r²SCAN gives Th2MnC4 (thorium manganese carbide) (space group Ibam) a magnetization M of 0.00 μB/atom.
r²SCAN+rVV10 gives AgHg2GaSe4 (silver mercury gallium selenide) (space group I-42m) a magnetization M of 0.00 μB/atom.
r²SCAN predicts that intermetallic Ti6PtIn (space group Pm-3) (remark: the magnetic order is undecided) has a magnetization M of 0.00 μB/atom.
HSE predicts that cubic GaLaO3 has a magnetization M of 0.00 μB/atom.
r²SCAN+rVV10 predicts that Ag2CdSnTe4 (space group I-4) has a magnetization M of 0.00 μB/atom.
r²SCAN predicts that MgIn2Cl4 (magnesium indium chloride) (space group Pbam) has a magnetization M of 0.00 μB/atom.
r²SCAN+U gives orthorhombic CoLa2O4 (space group Cmce) a magnetization M of 0.00 μB/atom.
r²SCAN predicts that intermetallic MnNiRhSn (space group F-43m) has a magnetization M of 1.25 μB/atom. Experimentally, MnNiRhSn (L2_1 Heusler, Fm-3m) has a saturation moment per atom of 1.01 μB.
r²SCAN+U gives MgMn5O8 (magnesium manganese oxide) (space group I-4m2) (remark: the magnetic order is undecided) a magnetization M of 0.36 μB/atom.
r²SCAN+rVV10 gives In4As3Te (space group I-42m) a magnetization M of 0.00 μB/atom.
r²SCAN gives CrTa2S6 (space group P-31m) a magnetization M of 0.44 μB/atom.
r²SCAN predicts that intermetallic La4Ni3Zn (space group Pmm2) has a magnetization M of 0.00 μB/atom.
r²SCAN predicts that alpha-Li3BO3 has a magnetization M of 0.00 μB/atom.
HSE06+D3 predicts that (SeOF3)(PF6) (space group Pnma) has a magnetization M of 0.00 μB/atom.
r²SCAN gives intermetallic LiTiCoSn (space group F-43m) a magnetization M of 0.00 μB/atom.
r²SCAN gives Pd20Au3Ge6 (palladium gold germanide) (space group Fm-3m) a magnetization M of 0.00 μB/atom.
r²SCAN+rVV10 predicts that K4CdAs2 (potassium cadmium arsenide) (space group R-3m) has a magnetization M of 0.00 μB/atom.
r²SCAN gives Th5Ni6 (space group Cmmm) a magnetization M of 0.00 μB/atom.
r²SCAN+rVV10 predicts that half-Heusler YPdSb (space group F-43m) has a magnetization M of 0.00 μB/atom.
r²SCAN gives ZnNa2Si2O6 (space group Fdd2) a magnetization M of 0.00 μB/atom.
r²SCAN predicts that YPt2Si2 (yttrium platinum silicide) (space group P4/nmm) has a magnetization M of 0.00 μB/atom.
r²SCAN predicts that Na4CdP2 (sodium cadmium phosphide) (space group R-3m) has a magnetization M of 0.00 μB/atom.
r²SCAN predicts that MgTi5Ga3 (space group P63/mcm) (remark: the magnetic order is undecided) has a magnetization M of 0.00 μB/atom.
r²SCAN predicts that intermetallic ScCoGa4 (space group Cmcm) has a magnetization M of 0.00 μB/atom.